* Tl5TaS4Cl2 in Amm2: r2SCAN shifted to the HSE06 gap + spin-orbit coupling RI (long-wavelength limit) 2.45, optical permittivity ε_opt 5.98, refractive index at 589 nm 2.68, optical birefringence (λ → ∞) 0.124, birefringence at 589 nm 0.183, threshold energy for direct absorption of 1 per micrometer 2.65 eV
* Ba2ZrS4 in I4/mmm: r2SCAN+rVV10 energy above hull (E_hull) 0.0 meV atom⁻¹, E_coh 5.50 eV per atom, ρ 4.23 g/cm³
* Cs2CaCl4 in I4/mmm: r2SCAN+rVV10 formation enthalpy -2.6 eV per atom
* MgCdS2 in Pna21: r2SCAN ratio of bulk to shear moduli (K/G) 3.19, longitudinal sound velocity vL 4.94 km s⁻¹, transverse sound velocity 2.32 km s⁻¹, mean acoustic wave velocity 2.62 km s⁻¹, θD 270 K, theoretical minimum κL 0.64 W/mK
* In5As3S3 in Pmm2: r2SCAN+rVV10 elastic shear modulus 14.7 GPa, Young's modulus E 39.0 GPa, transverse contraction ratio 0.32, ρ 4.83 g/cm³, hydrostatic bulk modulus 36.3 GPa, universal elastic anisotropy (AU) 3.2
* KTl2Sb in Cmcm: r2SCAN+rVV10 L* 76, color coordinate a* -1, CIE 1976 b* coordinate -6, CIE 1976 a,b chroma 6
* rubidium rhodizonate in C2/m: r2SCAN energy separation ΔE to the next valence band 0.11 eV
* HfRe2 in P63/mmc: r2SCAN formation enthalpy -0.4 eV per atom